Computed values

Crystal; Case; Method; Remark; Result
clean (100)-oriented TiN surface; "reaction [C3H4F3S]* + MoCl5 → Cl* + [C3H4F3S]MoCl4 at a full inhibitor layer of CF3C2H4SH (bound by CF3C2H4SH → C3H4SF3* + ½ H2; 5.6 per nm²), less one molecule per cell,, 1.78 nm² surface unit cell, gas-phase pressure of 10 Pa"; transition-state theory on optB88-vdW//r2SCAN+rVV10; "not checked against measurements; from a constrained structure, not a true saddle; the top may be a constrained point on the way into the layer; with estimated vibrations"; log10 of the reactive sticking coefficient at 400 °C -12.6
a-Si3N4 with 4.3 F/nm² and 4.3 NH/nm²; reaction N-H* + Ru(PhEt)(Et-chd) → N-Ru(PhEt)(Et-chd·H)* (Ru(PhEt)(Et-chd) = (1-ethyl-1,4-cyclohexadiene)(ethylbenzene)ruthenium), 1.16 nm² supercell; HSE06-D3(BJ)//r2SCAN+rVV10; "r2SCAN+rVV10 missed its lab check on barriers; a lower path may exist; its edge-sharing tetrahedra may be unusually reactive; one patch of a glass that a learned potential made; the saddle may be that of another motion; the slab has a lower form"; ΔE‡ relative to the separated reactants 0.65 eV
bare Ru(0001); "RuO4 adsorbed on a full inhibitor layer of diethyl sulfide (bound by Et2S → C2H5S* + C2H5*; 2.5 per nm²), 1.57 nm² cell, gas at 10 Pa"; transition-state theory on r2SCAN+rVV10; "not checked against measurements; the adsorbed precursor has a lower state, perhaps behind a barrier; the inhibitors move aside, over an unknown barrier; with estimated vibrations"; log₁₀ of the equilibrium fractional surface coverage of the undissociated molecule at 250 °C, reactions excluded 0.0
amorphous InGaZnO4 with 6.9 OH per nm²; reaction O-H* + Ru(PhEt)(Et-chd) → O-Ru(Et-chd)(PhEt·H)* (Ru(PhEt)(Et-chd) = (1-ethyl-1,4-cyclohexadiene)(ethylbenzene)ruthenium), 1.16 nm² cell, gas at 10 Pa; transition-state theory on r2SCAN+rVV10; "this method missed its lab check on sticking probabilities; a higher saddle may lie on the way; a lower path may exist; an unconfirmed saddle; crowded by its periodic images; from a constrained structure, not a true saddle; one patch of a glass that a learned potential made; the product can fall back, so it assumes a further step that takes 1 s; the slab has a lower form; with estimated vibrations"; "log10 of the site-normalized net reaction rate in s⁻¹ at 150 °C, with competing channels neglected -10.9; log10 of the site-normalized net reaction rate in s⁻¹ at 250 °C, with competing channels neglected -11.9; log10 of the site-normalized net reaction rate in s⁻¹ at 350 °C, with competing channels neglected -12.6; log10 of the site-normalized net reaction rate in s⁻¹ at 450 °C, with competing channels neglected -13.1"
4H-SiC(0001), with one H on each top Si atom; reaction Si-H* + Hf(MeCp)2Me(OMe) → Si-Me* + HfH(MeCp)2(OMe) (Hf(MeCp)2Me(OMe) = methoxo(methyl)bis(methylcyclopentadienyl)hafnium), 0.98 nm² cell; optB88-vdW//r2SCAN+rVV10; "r2SCAN+rVV10 missed its lab check on barriers; a lower path may exist; on the hexagonally stacked one of this polytype's two terraces"; "activation energy from the adsorbed state 2.57 eV; ΔE‡ relative to the separated reactants 1.72 eV"
pristine Pt(111); bis(acetylacetonato)dicarbonylruthenium adsorbed, 1.67 nm² supercell; RPBE//r2SCAN+rVV10; "not checked against measurements; its electronic state is in doubt; the adsorbed molecule has a nearly broken bond"; molecular E_ads, negative for exothermic adsorption 0.84 eV
dimerized Ge(100)-(2×1) surface saturated with one H atom per dimer atom; reaction Ge-H* + MoCl5 → Ge-Cl* + MoHCl4, 1.28 nm² supercell; r2SCAN+rVV10; "this method missed its lab check on barriers; a lower path may exist"; ΔE‡ relative to the separated reactants -0.25 eV
amorphous HfO2 with 6.7 OH per nm²; "reaction Hf(NO3)4 → Hf(NO3)3* + NO3* at a full inhibitor layer of (dimethylamino)trimethylsilane (bound by SiMe3(NMe2) + H* → SiC3H9* + C2H7N; 2.5 per nm²), less one molecule per cell,, 1.19 nm² cell"; r2SCAN+rVV10; "not checked against measurements; one patch of a glass that a learned potential made"; "ΔE‡ relative to the separated reactants -1.89 eV; activation energy from the adsorbed state 0.39 eV; transition-state destabilization by the inhibitor (positive if raised), inhibited minus uninhibited surface at their respective best sites 0.39 eV; ΔE, separated reactants → adsorbed products -2.27 eV"